Calculated properties

Calculations on bis(ethylcyclopentadienyl)ruthenium adsorbed on a full inhibitor layer of HCOOH (bound by HCOOH → CHO2* + ½ H2; 5.6 per nm²), less one molecule per cell, on bare TiN(100) (1.78 nm² cell) with r2SCAN+rVV10 yield a shortest distance from the molecule's H to the surface's Ti of 2.59 Å, a height of the precursor's Ru above the undisturbed layer's top heavy atom of 2.5 Å and a net Bader charge of the adsorbed molecule of 0.05 e.

With r2SCAN+rVV10, we obtain for tricarbonyl(trimethylenemethane)ruthenium adsorbed on a full inhibitor layer of ethanol (bound by EtOH + OH* → C2H5O* + H2O; 4.1 per nm²) on a-TiO$_{2}$ (4.1 OH/nm²) (cell footprint 1.46 nm²) (remark: one patch of a glass that a learned potential made) a shortest distance from the molecule's H to the surface's Ti of 2.96 Å, a height of the precursor's Ru above the undisturbed layer's top heavy atom of 1.2 Å and a net Bader charge of the adsorbed molecule of -0.01 e.